Compound  Space group  Theory  Magnetic moment per atom [μB per atom]  experiment
FeF2  I4/mmm  HSE06  0.00  FeF2 (amorphous): saturation moment per atom = 1.3 μB (film, approximate; saturated at high field, below 21 K, magnetization)